First-principles data

Formula  Symmetry  System  Functional  Energy measured from that of the P4mm ordering with an unlike-pair fraction of 0% [meV per atom]
Fe6Co2MnNi  P4mm  P4mm site ordering, fraction of unlike pairs = 14%  PET-OMat-S (machine-learned potential)  2.624